C8H10CuN8O6 in P-1 was studied in r2SCAN+rVV10 shifted to the HSE06 gap, where its long-wavelength refractive index equals 1.75, its electronic dielectric constant equals 3.06, its real part of the complex refractive index at 589 nm equals 1.79, its long-wavelength refractive-index anisotropy equals 0.251, its birefringence value (Δn) at λ = 589 nm equals 0.267 and its Abbe value equals 24. CaPt(PO4)2 in P-3 was studied in r2SCAN shifted to the HSE06 gap, where its long-wavelength refractive index equals 1.94, its electronic dielectric constant equals 3.76, its real part of the complex refractive index at 589 nm equals 1.99, its long-wavelength refractive-index anisotropy equals 0.089, its birefringence value (Δn) at λ = 589 nm equals 0.099 and its Abbe value equals 25.